First-principles data

| Compound | Symmetry | System | Method | Remark | Result |
|---|---|---|---|---|---|
| Cs4 S4 Se1 | P-43m, No. 215 | biaxially strained by +4.5% in the (111) plane | GGA-PBEsol | without LO-TO splitting | maximum zone-center phonon frequency (no LO-TO splitting) 275 1/cm |
| As3 Ca2 Cd3 | P4mm, No. 99 | - | GGA-PBE | doubtful | density of electronic states g(E) within roughly 0.2 eV on either side of the Fermi level 0.353 states/eV per atom |
| ordered WS1.25Se0.75 | Pm, No. 6 | Pm-ordered, unlike-pair fraction 54% | PET-OMAD-S+D3(BJ) (machine-learned potential) | - | enthalpy of formation -0.9 eV atom⁻¹ |
| Co2Ag3Al | P2/m | - | GGA-PBEsol | - | net magnetization 0.3 μ_B/atom |
| BaSrCd4Sb4 | P2/m | - | r²SCAN | - | volume 32 Å^3/atom |
| Hf1 Nb1 O6 Sr2 | I4/m, No. 87 | biaxially strained by -1.5% in the (100) plane | GGA-PBEsol | - | density of electronic states g(E) within roughly 0.2 eV on either side of the Fermi level 0.233 states/eV per atom; strain-induced change in total energy 6.605 meV atom⁻¹; mean in-plane stress (negative in compression) -5.274 GPa |
| Pb1 Si11 | Cm, No. 8 | - | GGA-PBE | - | theoretical VBM–CBM gap 0.0 eV |
| ordered In0.4Ga0.6As | R3m, No. 160 | biaxially strained by +1% in the (0001) plane | PW91 | - | strain-induced change in total energy 1.908 meV atom⁻¹; mean in-plane stress (negative in compression) 1.119 GPa |